DFT results

formula  space group  functional  r2SCAN square-wire resistivity ρ (w = 8 nm, T = 300 K) [micro-ohm cm]
NiGaSi  F-43m  r²SCAN  15.4